Computed values

Q: What does rev-vdW-DF2 give for the band of the wag of CH2 bonded to C and Si (one mode per cell) at the reacting site after the step O-H* + Si(nPr)Cl3 → O-Si(nPr)Cl2* + HCl on amorphous SiO2 surface carrying 4.1 × 10¹⁴ OH/cm² (cell area 1.5 nm²) (remark: not checked against measurements; one small patch, and a learned potential made the glass; the product may have lower forms)?
A: The infrared intensity (per cell, field normal to the surface) is 8.8 km/mol.

Q: What does DFT-PBEsol give for the band of the symmetric C-H stretch of CH3 bonded to C (3 modes per cell) at the reacting site after the step O-H* + Hf(NEtMe)4 → O-Hf(NEtMe)3* + HNEtMe on Si(100)-2×1 saturated with one OH and one H per dimer (OH groups aligned on one side of the row) (cell area 1.2 nm²) (remark: not checked against measurements; the product may have lower forms)?
A: The infrared intensity (per cell, field normal to the surface) is 9.5 km/mol.